Calculated properties

Crystal  Space group  System  Functional  Remark  Result
CH3OH_ad on the molybdenum (110) facet already bearing Cp ligands at a surface density of 2.3 nm⁻²  -  supercell area of 1.75 nm²  rev-vdW-DF2  -  q_ads (Bader) -0.08 e; adsorbate-induced work function change -0.07 eV; highest harmonic vibrational frequency of the adsorbate 3135 1/cm
H3O⁺-assisted cleavage of the Ge–O bond by HF in water for the Ge(OH)3-OGeH3 cluster model of GeO2  -  3 more waters included explicitly, 1 mol dm⁻³ etchant with its components already associated, proceeds associatively  r2SCAN-D4/SMD//B3LYP-D4  this method missed its lab check  ΔG‡ at 25 °C (maximum rise in G from the reactants or any prior minimum) 31.0 kJ mol⁻¹; lg(k/s⁻¹) per bond from Eyring theory at 25 °C and c(preassociated etchant) = 1 mol/L 7.4
the gas-phase ion-pair formation e⁻ + SnF(OH)2 → SnF(OH)⁺ + OH⁻ + e⁻  -  -  B2GP-PLYP-D3(BJ)//ωB97X-D3(BJ)  not checked against measurements  thermochemical threshold Eth(0 K) 10.14 eV
bare amorphous Al2O3  -  top Al atom (originally bonded to 3 O) carrying 3 Cl and 1 TMEDA (the surface has 3 H on its O atoms; TMEDA = tetramethylethylenediamine), 1.11 nm² cell  r2SCAN+rVV10  a state may be metastable; one patch of a glass that a learned potential made  Bader charge of the Al atom 2.51 e; total Bader charge of the ligands -2.47 e; displacement of the Al atom away from the surface 2.08 Å; bond length from the Al atom to its nearest bonded surface atom 1.81 Å; number of unbroken bonds between the Al atom and the surface 1
a-Ga2O3  -  O atom (bonded to 3 Ga; 3.56 Å from the defect) (the higher in coupling of 2 such) at an O vacancy holding two H (charge 0; as two H on metals; the missing O was bonded to 3 Ga; nearest metals Ga at 1.8 Å, Ga at 1.8 Å, Ga at 2.5 Å, Ga at 3.1 Å and Ga at 3.5 Å)  LAK on r2SCAN geometries  such values missed their lab check; a learned potential made the glass  oxygen-17 quadrupolar coupling C_Q 5.63 MHz
ZnEt2 adsorbed on bare TiN(100)  -  associative (non-dissociative) adsorption at 0.56 nm⁻²  r2SCAN+rVV10  this method missed its lab check  adsorption energy E_ads (negative = exothermic) -1.28 eV
gallium zinc oxide (amorphous, 5 Ga per 1 Zn)  -  Ga atom (neighbours O at 1.84, 1.84 and 1.88 Å; H at 1.55 Å; nearest metal Zn at 3.01 Å; 1.55 Å from the defect) at an O vacancy holding one H (charge -1; as H on metal; the missing O was bonded to 2 Ga and 2 Zn; nearest metals Ga at 1.4 Å, Ga at 1.7 Å, Ga at 2.1 Å, Ga at 3.0 Å and Ga at 3.6 Å)  LAK on r2SCAN geometries  such values missed their lab check; a learned potential made the glass; metals trap two of the electrons, and in HSE06 such forms are almost never as stable as charge +1; the sign means little, as η is near 1  ⁷¹Ga quadrupolar coupling constant C_Q 20.4 MHz; asymmetry ηQ of the quadrupole coupling tensor 0.91
isolated neutral Mn–Rb diatomic system  -  lowest-energy electronic solution found, vs. two non-interacting atoms  scalar-relativistic r2SCAN  not checked against measurements  interatomic potential at 1.2 Å 49.63 eV; interatomic potential at 1.3 Å 33.06 eV; interatomic potential at 1.4 Å 22.20 eV; interatomic potential at 1.5 Å 15.17 eV; interatomic potential at 1.6 Å 10.57 eV; interatomic potential at 1.8 Å 5.359 eV
H3O⁺-assisted cleavage of the Si-Si bond in the silicon model cluster SiH2(SiH3)-SiH3 by HF in water  -  3 extra explicit H2O, [preassociated etchant] = 1 M, direct route, no adduct  ωB97M-V/SMD//B3LYP-D4  this method missed its lab check; the change with temperature is unreliable  ΔG‡ at 80 °C (maximum rise in G from the reactants or any prior minimum) 146.9 kJ mol⁻¹; lg(k/s⁻¹) per bond from Eyring theory at 80 °C and c(preassociated etchant) = 1 mol/L -8.9
reaction Ru(EtCp)* + O* → Ru* + cyclo[C(CH2CH3)(O)CHCHCHCH]* on Ru(10-15)  -  -  harmonic transition-state theory on r2SCAN+rVV10//rev-vdW-DF2  the same calculation in rev-vdW-DF2 missed its lab check on barriers; the saddle is only one stage's, and another may be higher; the barrier may be far too high, as the path may not begin at the reactant's lowest pose; DFT didn't follow the whole path  log10 of the forward reaction rate per site in s⁻¹ at unit coverages and 200 °C -18.1; log10 of the forward reaction rate per site in s⁻¹ at unit coverages and 300 °C -12.7; log10 of the forward reaction rate per site in s⁻¹ at unit coverages and 400 °C -8.9; log10 kb (s⁻¹ per site, unit coverages) at 300 °C 4.8
amorphous In-Ga-Zn oxide (In:Ga:Zn = 1:2:1)  -  O atom (bonded to 3 In; to 3 In and 1 Ga without the defect; 3.99 Å from the defect) at an O vacancy holding one H (charge +1; as H on metal; the missing O was bonded to 3 In and 1 Ga; nearest metals In at 1.9 Å, In at 2.5 Å, In at 2.6 Å, Ga at 2.7 Å and Zn at 3.0 Å)  HSE06 on r2SCAN geometries  such values missed their lab check; a learned potential made the glass; includes a lasting rearrangement of the glass  oxygen-17 quadrupolar coupling C_Q 4.42 MHz
monoclinic IGZO  #10  N_{O}–Si_{Ga} pair, Ga and Zn arranged in rows, defect of C1 symmetry in the +2 charge state  PBEsol at r2SCAN's lattice  -  ⟨d(Si–O)⟩ over 2 O neighbors of the defect Si 1.666 Å; length of the defect's N-O bond 1.573 Å
amorphous oxide with a metal composition of In:Ga:Zn = 1:3:6  -  Zn atom (bonded to 4 O; 3.74 Å from the defect) at an O vacancy (charge 0; the missing O was bonded to 1 In, 2 Ga and 1 Zn; nearest metals Ga at 1.7 Å, Ga at 1.7 Å, Zn at 1.8 Å, In at 2.7 Å and Ga at 3.2 Å)  LAK on r2SCAN geometries  such values missed their lab check; a learned potential made the glass  ⁶⁷Zn quadrupole coupling constant (C_Q) 15.8 MHz
fourth transition state in the aqueous cleavage of the Si-O bond of Si(OH)2-O in the ring Si(OH)2O(Si(OH)2O)3 (a cluster model of SiO2) by HF  -  3 further explicit waters, etchant at 1 mol/L, associative path; at this point: Si-O breaks  ωB97M-V/SMD//B3LYP-D4  -  Si–O(leaving group) Wiberg bond index 0.20; IAO-derived charge of the silicon center 1.96 e; IAO charge on the leaving O -0.87 e
NH2/NH-terminated amorphous Si3N4 (4.3 NH2/nm², 4.3 NH/nm²)  -  tricarbonyl(trimethylenemethane)ruthenium adsorbed on a full inhibitor layer of acetylacetone (enol) (bound by Hacac + NH2* → C5H7O2* + NH3; 3.4 per nm²), surface cell area 1.16 nm²  optB88-vdW//r2SCAN+rVV10  not checked against measurements; one patch of a glass that a learned potential made; the slab has a lower form  energy change on adsorption of the intact molecule (negative if bound) -0.64 eV
atomic Ir adsorbed on Ir(211) precovered with 7.3 CO per nm²  -  supercell area of 1.09 nm²  optB88-vdW//rev-vdW-DF2  the same calculation in rev-vdW-DF2 missed its lab check on clean surfaces; the layer has a lower arrangement that the search missed  formation energy relative to the Ir bulk phase 0.76 eV; change in E_ads with respect to the pristine surface (positive = less strongly bound) 0.27 eV